Simulation summary

| Crystal | Symmetry | System | Theory | Result |
|---|---|---|---|---|
| hafnium ruthenium germanide (HfRu2Ge) | P4/mmm | - | LDA | volume 14 Å³ per atom |
| magnesium zinc copper oxide (Mg2ZnCu2O5) | Imm2 | - | r²SCAN | computed bandgap energy 0.0 eV |
| calcium cadmium aluminum oxide (CaCdAl8O14) | C2 | uniaxial ε_[010] = +1.5%, ε⊥ = 0 | vdW-DF3-opt2 | computed lowest direct bandgap 3.152 eV |
| Ti2N2Se | P-3m1 | on the lattice of Hf2N2Se | HSE06 | computed bandgap energy 0.0 eV |